First-principles data

outward N diffusion at NiSi(111) (Ni/Si termination), axes b < a < c, 1.3 N atoms/nm², from its most stable site 2.15 to 4.3 Å deep to that up to 2.15 Å deep; RPBE + harmonic transition-state theory on rescaled rev-vdW-DF2 geometries and vibrations (remark: not checked against measurements; a whole plane shifted sideways, so it may depend on the slab's size); log₁₀ k (T = 200 °C, k in s⁻¹) 4.3; log₁₀ k (T = 300 °C, k in s⁻¹) 5.8; log₁₀ k (T = 400 °C, k in s⁻¹) 6.9
glassy Si2N2O, reaction Si-O + HF → Si-F + H-O of one molecule with one Si-O bond, scissile bond of 1.63 Å chosen to give a low-energy transition structure, attacked Si center bearing 3 O and 1 N, departing O 2-fold coordinated by Si with a bond angle of 120°; transition-state theory on r2SCAN+rVV10 (remark: not checked against measurements; a learned potential made the glass; may be several orders of magnitude too high; the attacked bond doesn't fully break; no tunnelling or back reaction); intrinsic rate constant at 25 °C with the molecule in place at the bond (log10 of the value in s⁻¹) 3.0; log10 of the reaction rate per bond in s⁻¹ at 25 °C, in equilibrium with the gas at 1 bar 3.0
gas-phase reaction cyclo[CH2CH2CH2CH2CH2CH2] → cyclo[CH2CH2CH2CH2CHCH] + H2; transition-state theory on CCSD(T)//ωB97M-V with Lindemann falloff (remark: the same calculation in ωB97M-V missed its lab check on main-group rates); log10 of the rate constant in s⁻¹ at 300 °C in 100 Pa of N2 -30.8
glassy As2Se3, reaction As-As + H2O → As-OH + H-As of one molecule with one As-As bond, at one 2.57 Å bond picked for a low transition state and for a low product, with the attacked As bonded to 2 Se and 1 As, and the leaving As to 2 Se and 1 As at angles of 97° and 98° to the bond; transition-state theory on r2SCAN+rVV10 (remark: not checked against measurements; a learned potential made the glass; may be several orders of magnitude too high; a higher saddle may lie on the way; no tunnelling or back reaction); intrinsic rate constant at 25 °C with the molecule in place at the bond (log10 of the value in s⁻¹) -6.7; log10 of the reaction rate per bond in s⁻¹ at 25 °C, in equilibrium with the gas at 1 bar -8.4